Computed values

1. F substituting for the O of an O dangling bond backed by a single Al, near the a-Al2O3/monolayer WSe2 interface, 1.0 Å into the a-Al2O3 from interface 2: r²SCAN+rVV10 (remark: one site in one model; a nearby site is lower; a lower state of another sort isn't counted; includes a wider rearrangement of the stack; the defect moves or rebonds away from this site; not checked against measurements) passivation reaction energy (negative if exothermic) exchanging atoms with F2 molecules and O2 molecules (Fermi level at mid-gap of monolayer WSe2) -2.42 eV